crystal & symmetry & method & result \\
\hline
MgZr$_3$Tc$_2$ intermetallic & P4/mmm & r²SCAN & worst-axis ρ$_{0λ}$ 18.6 ×10⁻¹⁶ Ω m² \\
cobalt sulfide (CoS) & P6$_3$/m & r²SCAN & worst-axis ρ$_{0λ}$ 282 ×10⁻¹⁶ Ω m² \\
niobium zinc carbide (Nb$_4$ZnC$_2$) & Cmcm & r²SCAN & worst-axis ρ$_{0λ}$ 51.6 ×10⁻¹⁶ Ω m² \\
Ti$_4$NbPt$_5$ intermetallic & P4/mmm & r²SCAN & worst-axis ρ$_{0λ}$ 12.9 ×10⁻¹⁶ Ω m² \\
Ca3YSb2 & Immm & r2SCAN+rVV10 & worst-axis ρ$_{0λ}$ 237 ×10⁻¹⁶ Ω m² \\
Ni$_2$Zn intermetallic & Pnma & r²SCAN & worst-axis ρ$_{0λ}$ 14.6 ×10⁻¹⁶ Ω m²; spin polarisation of the current 40 % \\
SrIn3Bi3 & P21/m & r2SCAN+rVV10 & worst-axis ρ$_{0λ}$ 57.8 ×10⁻¹⁶ Ω m² \\
barium gold germanide (BaAuGe) & P6$_3$/mmc & r²SCAN & worst-axis ρ$_{0λ}$ 63.6 ×10⁻¹⁶ Ω m²; spin polarisation of the current -7 % \\
calcium scandium hafnium arsenide (Ca$_3$ScHf$_2$As$_6$) & C2/m & r²SCAN & worst-axis ρ$_{0λ}$ 69.2 ×10⁻¹⁶ Ω m² \\
NbRuGa intermetallic & P6$_3$/mmc & r²SCAN & worst-axis ρ$_{0λ}$ 10.6 ×10⁻¹⁶ Ω m² \\
barium palladium indium germanide (BaPdIn$_2$Ge) & I4mm & r²SCAN & worst-axis ρ$_{0λ}$ 19.9 ×10⁻¹⁶ Ω m² \\
Y$_6$C$_2$O & C2/m & r2SCAN+rVV10 & worst-axis ρ$_{0λ}$ 76.9 ×10⁻¹⁶ Ω m² \\